Compound & Symmetry & Case & Theory & Remark & Result & measured \\
\hline
tetragonal HfSiO$_{4}$ & I4$_{1}$/amd & - & r2SCAN+rVV10, averaged at 300 K & - & mean hole mass 2.38 mₑ & - \\
trigonal Mn$_{2}$Pd$_{7}$Sn$_{3}$ (01-14) surface & P-3m1 & - & DFT-r2SCAN & - & surface energy 1.17 J/m2 & - \\
monoclinic Cu$_{2}$CdSnSeS$_{3}$ & Cm & - & r2SCANh & - & calculated least direct gap 0.90 eV; density 5.04 g/cm³; energy above competing phases 3 meV/atom & - \\
cubic Ba$_{2}$ZnMoO$_{6}$ & Fm-3m & - & the study of doping limits (r2SCAN, against HSE06's band edges) & - & n-type doping limit below the conduction-band bottom -0.194 eV; p-type doping limit above the valence-band top 1.65 eV & - \\
monoclinic Cd$_{4}$GeSe$_{6}$ & Cc & - & DFT-HSE06 & - & calculated least direct gap 1.66 eV; calculated band gap with spin-orbit coupling 1.57 eV & band gap 1.77 eV (single crystal, direct, photocurrent quantum yield spectra) \\
rhombohedral CdGa$_{4}$As$_{4}$S & R3m & - & HSE06 with spin-orbit coupling where it matters, at 300 K & - & density-of-states mass of the holes in HSE06 0.43 mₑ & - \\
tetragonal La$_{5}$Ga$_{2}$Bi & I4/mcm & - & r2SCAN+rVV10 & - & density 6.93 g/cm³; energy above competing phases 10 meV/atom; cohesive energy 4.43 eV/atom; states at Fermi level 0.72 per eV per atom & - \\
triclinic CuGe$_{12}$Si$_{16}$P$_{3}$ & P1 & H at an interstitial site ($\mathrm{H_{i}}$) & the study of a defect (r2SCAN, against HSE06's band edges) & - & defect's formation energy in mid-gap, under the growth that favours it 1.12 eV & - \\
hexagonal TbPdIn (11-21) surface & P-62m & - & the study of adsorption in HSE06 (starting from r2SCAN's structures) & on one of two sides that nearly tie & adsorption energy of H by HSE06 -0.60 eV; adsorption energy of S by HSE06 -2.429 eV; adsorption energy of H less that of S by HSE06 1.83 eV & - \\
trigonal MgZn$_{2}$P$_{2}$ (10-11) surface & P-3m1 & - & r2SCAN+rVV10 & - & ionization energy 4.37 eV & - \\
rhombohedral W$_{4}$Mo & R-3m & - & DFT-r2SCAN & - & mean surface energy of the equilibrium shape 3.54 J/m²; share of the equilibrium shape on its main form of face 23.1 %; flatness of the equilibrium shape 1; elongation of the equilibrium shape 1; sphericity of the equilibrium shape 0.96; formation energy of a 5 nm particle 0.436 eV per atom & - \\
orthorhombic CaPdPb (110) surface & Pnma & - & r2SCAN+rVV10 & - & work function 3.62 eV & - \\